Calculated properties

Compound; Symmetry; Method; Result
trigonal Pt2Cd3; P-3m1, no. 164; HSE06 hybrid DFT; bulk modulus 107 GPa
ScZrAl; P4/nmm; GGA-PBEsol; "lowest optical phonon at the zone centre (negative if imaginary) 81.61 cm⁻¹; resistivity from phonons at 300 K (in the basal plane) 32.19 μΩ cm; resistivity from phonons at 300 K (along c) 101.4 μΩ cm; electron-phonon coupling constant λ 0.325; electrons' mean free path at 300 K 4.716 nm"
monoclinic YCuSe2; C2/m, no. 12; AK13; "mean electronic relative permittivity 7.516; long-wavelength refractive index (mean over directions) 2.742"
PdAg3; P63/mmc; PET-OMAD-S (machine-learned potential); formation energy -0.03 eV/atom